{"formula": "orthorhombic Rb4K8SbAsBi2", "sg": "#44", "xc": "r2SCAN", "volume [A^3/atom]": 45}
{"formula": "monoclinic ZnPt8La3", "sg": "#8", "xc": "PBEsol", "average DOS within approximately ±0.4 eV of the Fermi level [states/eV per atom]": 0.469}
{"formula": "cubic Al4Cu3Co5Mn4", "sg": "#215", "xc": "MACE-MPA-0 (machine-learned potential)", "K0 [GPa]": 154}
{"formula": "rhombohedral BiCd2AcO6", "sg": "#146", "xc": "HSE06", "computed occupied-unoccupied gap [eV]": 2.186}
{"formula": "tetragonal ZnAuTi4", "sg": "#123", "case": "Ti-site W (next to 8 Ti and 4 Zn), on 1 of 16 sublattice sites", "xc": "r²SCAN+SOC", "ΔE_sub [eV]": 1.1}
{"formula": "delafossite InAgO2", "case": "(10-10) face, t_film = 5.7 Å", "xc": "PBEsol", "electron work function [eV]": 5.6}
{"formula": "rhombohedral AlZnAsSe", "sg": "#160", "case": "(11-20) face, t_film = 6.0 Å", "xc": "HSE12s", "E_vac − E_VBM [eV]": 6.0}
{"formula": "hexagonal InAg2Au3", "sg": "#187", "case": "(11-20) face, t_film = 7.4 Å", "xc": "PBEsol", "average DOS within approximately ±0.2 eV of the Fermi level [states/eV per atom]": 0.339}